Simulation summary

1. Mo_6 on clean α-MoO₃(010), most favorable adsorption geometry found, cluster unreacted with the surface: PBEsol (remark: the same calculation in r2SCAN+rVV10 missed its lab check; an atom lies within the surface; a larger cell may hold a lower, longer shape; a cluster reacted with the surface in this method; the flat form isn't level) E_b/n relative to isolated adatoms (positive = attractive) 0.24 eV, energy to remove one atom from the cluster as an isolated adatom -0.26 eV, energy per atom relative to the bulk metal 1.03 eV, per-atom atomisation energy of the adsorbed cluster into gas-phase atoms, leaving the clean slab 6.09 eV, splitting energy into 4-atom + 2-atom adsorbed clusters -1.18 eV, splitting energy into 3-atom + 3-atom adsorbed clusters -1.38 eV
2. the gas-phase reaction Co(tfac)3 → Co(tfac)2 + tfac, tfac: trifluoroacetylacetonato: a collision-limit estimate on ωB97M(2)//PBE0-D3(BJ) (remark: not checked against measurements; the functionals disagree widely) log10 of the upper-bound first-order rate constant (s⁻¹) in the high-pressure limit at 200 °C -6.0, log10 of the upper-bound first-order rate constant (s⁻¹) in the high-pressure limit at 300 °C -0.9, log10 of the upper-bound first-order rate constant (s⁻¹) in the high-pressure limit at 400 °C 2.7
3. clean RuAl(110) surface, surface Ru atom (bonded to 6 Al and 4 Ru, and to O of the adsorbate; level with the adsorbate-free surface's top heavy atom) beside intact adsorbed Si(OEt)4, areal coverage of 1.00 per square nanometer: RPBE ΔSCF on r2SCAN+rVV10 geometries (remark: its lab check passed, but had no case like this; its calibration, in a metal, may not carry over; at best metastable, as a reacted form is lower) Ru 3d5/2 core-level binding energy relative to E_F (calibrated against one experimental peak) 278.75 eV
4. gaseous Rh(MeCp)(C2H4)⁺, doublet, cation of: (ethylene)(methylcyclopentadienyl)rhodium: ωB97X-D3(BJ) zero-point vibrational energy (ZPVE) 4.548 eV
5. Au in Fm-3m, free-standing 0.44 nm thick (110) film, 3 atomic layers: PBEsol on rescaled r2SCAN geometries N(E_F) 0.330 states/(eV atom)
6. α-alumina, C_Al, charge +2, spin 1/2, about C1 symmetry, nucleus: O with 3 Al at 1.86 to 2.02 Å, with the most spin: r2SCAN on HSE06 geometries ¹⁷O quadrupole coupling constant -10.4 MHz, spin density integrated over the atom's Voronoi cell 0.667 electrons
7. WCl₆ + HI → WCl₅I + HCl (gas-phase protonolysis): ωB97X-D3(BJ) entropy change of the reaction at 298 K and 1 bar 13.9 J/(mol K), reaction zero-point energy change ΔE_ZPE 1.4 kJ/mol
8. Ti adatom on TiSi₂(010) (C49 structure, Si-terminated), ideal bulk truncation, energetically most favorable termination: r²SCAN (remark: this method missed its lab check on pure metals' adatoms; its lowest form is Si vacancy plus Ti on Si's site plus 2 × Si adatom; a lower path may exist; this ideal face wouldn't be stable in equilibrium) saddle-point energy for hopping across [100], referenced to the unreconstructed defect 0.22 eV
9. molybdenum monocarbide in P6̄m2, Cu diffusion by exchange with a vacancy, substituting for C, as a complex with a vacant C site: PBEsol on r2SCAN geometries (remark: not checked against measurements) vacancy–solute binding energy, positive for attraction 0.31 eV
10. gaseous Mo((CH3)3CN)2Cl2, 10 Pa in 100 Pa of N2: unimolecular rate theory on PBE0-D3(BJ) (remark: the same calculation in ωB97M-V missed its lab check on main-group rates) log10 of the upper limit to the total single-step unimolecular decomposition rate in s⁻¹ at 100 °C -14.4, log10 of the upper limit to the total single-step unimolecular decomposition rate in s⁻¹ at 200 °C -7.1, log10 of the upper limit to the total single-step unimolecular decomposition rate in s⁻¹ at 300 °C -2.3, log10 of the upper limit to the total single-step unimolecular decomposition rate in s⁻¹ at 400 °C 1.0, temperature where the upper bound to the summed rate of one-step unimolecular decomposition pathways equals 0.01 s⁻¹ 310 °C
11. gas-phase reaction ZnEt2 + HF → ZnEtF + C2H6: transition-state theory on r2SCAN-D4//PBE0-D3(BJ) (remark: not checked against measurements; the barrier from the reactants' complex may be much higher) decadic logarithm of the rate per molecule (s⁻¹) at T = 200 °C with 100 Pa of the co-reactant 1.3, decadic logarithm of the rate per molecule (s⁻¹) at T = 300 °C with 100 Pa of the co-reactant 1.6, decadic logarithm of the rate per molecule (s⁻¹) at T = 400 °C with 100 Pa of the co-reactant 1.8
12. H-covered Si(001)-2×1 with unrebonded SB steps, reaction PH3(g) + H* → PH2* + H2(g) (exchange with a surface group; the two bonds swap partners) at a surface Si atom at a step's edge, 4.73 nm² cell: ωB97M-V//r2SCAN+rVV10 with a CCSD(T) cluster correction (remark: not checked against measurements) E_ads before reaction (negative = bound) -0.26 eV, reaction energy with both reactants and products at infinite separation -0.09 eV, reaction energy excluding product desorption (separated reactants to adsorbed products) -0.14 eV, E_des (product) 0.05 eV
13. Ta2N in P-31m, W on Ta's site: PBEsol on r2SCAN geometries (remark: not checked against measurements) W impurity formation energy, referenced to bulk W and bulk Ta 1.27 eV
14. Ca₃Ni₇B₂ in R3̄m, structure optimized with r2SCAN: HSE06 + Boltzmann transport with a constant mean free path (remark: the same calculation in r2SCAN missed its lab check; so anisotropic that a polycrystal's value can lie far from the mean) ordinary Hall coefficient R_0 at 295 K in a weak field parallel to a (negative for electron-like carriers) -23.2 ×10⁻¹⁰ m³/C, normal Hall coefficient at 295 K in a weak magnetic field parallel to c (negative for n-type conduction) -13.6 ×10⁻¹⁰ m³/C, ordinary Hall coefficient R_0 in the weak-field limit at 295 K, averaged over directions (negative for electron-like carriers) -20.0 ×10⁻¹⁰ m³/C
15. Zn-doped wurtzite Al₀.₆₇Sc₀.₃₃N with 18.8% cation substitution and compensating N vacancies on 6.25% of N sites, cell relaxed to zero stress, single Al₂₃Sc₁₆Zn₉N₄₅ SQS, all units switched together via the layered hexagonal phase: PBEsol (remark: not checked against measurements) activation barrier for ferroelectric switching 28.3 meV per formula unit, end-point energy difference of the switching path (final minus initial) at fixed dopant arrangement 2.7 meV per formula unit
16. N,N'-diisopropylacetamidine adsorbed on α-cristobalite SiO2(101) with 4.9 single silanols per nm², adsorbed without dissociation, 0.61/nm²: rev-vdW-DF2//r2SCAN+rVV10 (remark: the same calculation in r2SCAN+rVV10 missed its lab check) adsorption energy, negative when adsorption is favourable -1.13 eV
17. MoSi₂(101̄1) surface reaction MoO₂Br* → MoOBr* + O* (hexagonal crystal structure, Si-terminated slab): harmonic transition-state theory on RPBE//rev-vdW-DF2 (remark: no saddle, as the path falls straight to the products) log10 of the forward rate constant in s⁻¹ at 200 °C 2.3, log10 of the forward rate constant in s⁻¹ at 300 °C 4.1, log10 of the forward rate constant in s⁻¹ at 400 °C 5.4, 300 °C reverse rate constant per site at unit coverages, log10(k/s⁻¹) 4.7
18. AlN in P63mc, wurtzite structure, in tension along [10-11], other stresses relaxed: r²SCAN lateral strain ε_lat parallel to [1̄21̄0] at 15% axial extension -1.7 %, lateral strain ε_lat parallel to [1̄21̄0] at 17.5% axial extension -1.7 %, lateral strain ε_lat parallel to [1̄21̄0] at 20% axial extension -1.6 %, lateral strain ε_lat parallel to [1̄21̄0] at 20.6% axial extension -1.6 %, lateral strain ε_lat parallel to [1̄21̄0] at 21.2% axial extension -1.5 %, lateral strain ε_lat parallel to [1̄21̄0] at 21.9% axial extension -1.5 %
19. bare Mo(110) versus amorphous Ta2O5 with 4.7 OH per nm², initial uptake of Mo(C6H6)2 with no inhibitor, precursor at 10 Pa: transition-state theory on r2SCAN+rVV10 (no better than guessing on published processes) (remark: this method missed its lab check on sticking probabilities; first steps on ideal surfaces, not a film's selectivity; one patch of a glass that a learned potential made; the limits are for a further step that takes 1 s or no time; the slab has a lower form; this approach missed its lab check on selectivity; uptake on Mo(110) may be too high; uptake on Ta2O5 may be too low) lower limit of log10 of the uptake-rate ratio Mo(110)/Ta₂O₅ at 150 °C 0.0, lower limit of log10 of the uptake-rate ratio Mo(110)/Ta₂O₅ at 250 °C 5.6, lower limit of log10 of the uptake-rate ratio Mo(110)/Ta₂O₅ at 350 °C 5.5, upper limit of log10(R_Mo(110)/R_Ta₂O₅) for uptake at 150 °C 5.8, upper limit of log10(R_Mo(110)/R_Ta₂O₅) for uptake at 250 °C 7.6, upper limit of log10(R_Mo(110)/R_Ta₂O₅) for uptake at 350 °C 9.3
20. aqueous-phase oxidation, with HO₂⁻ as the oxidant, of the germanium–silicon bond in the Ge(OSiH₃)₃-SiH₃ cluster used to model SiGe under its native oxide, 3 additional explicit water molecules, 1 M etchant, stepwise oxidation: PBE0-D3(BJ)/SMD//B3LYP-D4 (remark: this method missed its lab check; the vibrations don't confirm a saddle) G_rel of the 1st TS (forming Ge–O bond, 25 °C, zero at separated reactants) 27.2 kJ/mol
21. Br⁺ fragment ion production via e⁻ + NiOBr → NiO + Br⁺ + 2e⁻ in the gas phase: CCSD(T)//ωB97X-D3(BJ) (remark: not checked against measurements) thermochemical threshold E_th(0 K) 14.43 eV
22. Ge-terminated Si(001)-(2×1), clean apart from the reaction site, with Ge as the top atomic layer, reaction GeH2* → Ge* + H2(g) (elimination from an adsorbed fragment; the group's H leaves with one of its own H atoms) bridging the two atoms of one dimer (Ge and Ge), 2.36 nm² simulation cell: r2SCAN+rVV10 (remark: not checked against measurements; the surface rearranged as it relaxed) energy of reaction to the separated products 0.71 eV, surface reaction energy excluding product desorption 0.63 eV, E_des (product) 0.07 eV
23. CH₃CH(CH₃)O adsorbate on Rh(111): r2SCAN+rVV10//rev-vdW-DF2 (remark: the same calculation in rev-vdW-DF2 missed its lab check; the slab's lower magnetic state isn't used) formation energy E_f with respect to gaseous CH₄, H₂O and H₂ 1.56 eV
24. reaction of adsorbed H₂ with adsorbed Cl to give adsorbed HCl and adsorbed H on Si-terminated PtSi(011) (lattice constants b < a < c): rev-vdW-DF2 (remark: not checked against measurements) reaction energy with each species adsorbed separately 0.71 eV
25. defect complex of Mg_In and H near the interface of amorphous Al₂O₃ on amorphous In₃GaZn₂O₈, z = 2.4 Å into amorphous In₃GaZn₂O₈, with z = 0 at interface 1: HSE06 (remark: one site in one model; this method missed its lab check) isotropic hyperfine coupling constant A_iso of the 17O nucleus with the most spin density, charge state +1 -41.7 MHz
26. gas-phase dissociative electron attachment e⁻ + AlMe(tBu) → AlMe + tBu⁻: CCSD(T)//ωB97X-D3(BJ) (remark: not checked against measurements) thermochemical threshold E_th(0 K) 1.34 eV
27. defect associate of a vacant Al site and O replacing N at the 180° (101̄0) domain boundary in wurtzite-type AlN, zigzag-type IDB*, q = -2, defect coordinates (0.333, 0.667, 0) and (-0.333, 0.333, 0) referred to the non-polar parent structure, defect coverage of one per 93 Å² of wall, planar wall displacement: PBEsol on r2SCAN+rVV10 geometries (remark: not checked against measurements; uncorrected for its images' field, which can attract the wall) overall activation energy for the domain wall to cross the defect, easier direction 3.510 eV, overall activation energy for the domain wall to cross the defect, harder direction 3.702 eV
28. Al2O3 on Al0.25Ga0.75N(0001), O atom (bonded to 3 Al at 1.74 to 1.97 Å; 1.1 Å from the defect's centre; 4.7 Å into the amorphous Al2O3 from the interface at the N face (000-1) of Al0.25Ga0.75N) at an O vacancy (charge +2; 3.9 Å into the amorphous Al2O3 from the interface at the N face (000-1) of Al0.25Ga0.75N) in a stack: PBEsol ΔSCF on HSE06 geometries (remark: atoms' shifts narrowly missed their lab check; one small model of the interface; the glass has partly ordered; includes a wider rearrangement of the stack; atoms move off their sites) O 1s chemical shift from the average binding energy in the bulk-like region of the amorphous Al₂O₃ in the absence of the defect 1.08 eV, initial-state part of ΔE_B(O 1s) w.r.t. the mean E_B of interior sites in amorphous Al₂O₃ with the defect absent 1.03 eV, final-state contribution to the O 1s core-level shift relative to the mean line inside defect-free amorphous Al₂O₃ 0.05 eV
29. zirconium trialuminide in I4/mmm, vacancies created by randomly removing Al atoms, D0_23 structure, 5.8 defects per 100 lattice sites, i.e. 8% of the Al sublattice, static lattice, orientationally averaged: LDA + Kubo-Greenwood on PBEsol geometries (remark: not checked against measurements) ρ_0 123 μΩ-cm, residual resistivity per unit defect concentration 21 μΩ cm per % of sites
30. MgGa₂ in P6₃/mmc, structure optimized with r2SCAN: LAK + Boltzmann transport with a constant mean free path (remark: the same calculation in r2SCAN missed its lab check) Hall carrier density at 295 K from the absolute value of the average Hall coefficient 1.41 ×10²² cm⁻³, Hall mobility per nanometre of carrier mean free path (T = 295 K) 2.53 cm2/V·s
31. indium nitride in P6₃mc, glide on (0001) with slip vector 1/3[11̄00], glide set, 2% biaxial tensile strain in the slip plane: r²SCAN (remark: not checked against measurements) unstable stacking fault energy γ_usf with relaxation only normal to the slip plane 1344 mJ/m², fractional slip displacement at the energy maximum, relaxed only along the plane normal 0.5, τ_max (relaxed only along the normal) 20.45 GPa, γ-surface energy at the full slip vector, atoms relaxed only perpendicular to the slip plane 112 mJ/m²
32. Ne + Lu system (two neutral atoms in free space), different orbitals for different spins, lowest state found: scalar-relativistic r2SCAN ⟨S²⟩ at 0.25 Å 0.75, ⟨S²⟩ at 0.3 Å 0.75, ⟨S²⟩ at 0.35 Å 0.75, ⟨S²⟩ at 0.4 Å 0.75, ⟨S²⟩ at 0.45 Å 0.76, ⟨S²⟩ at 0.5 Å 0.76